Calculated properties

compound, symmetry, functional, result
AgZnInSe₃, P1, PET-OMAD-S (machine-learned potential), largest normal-mode wavenumber at the simulation cell's Brillouin-zone center 226.8 1/cm
Ti₃S₂Se₄, P3m1, sX-LDA, calculated E_gap 0.00 eV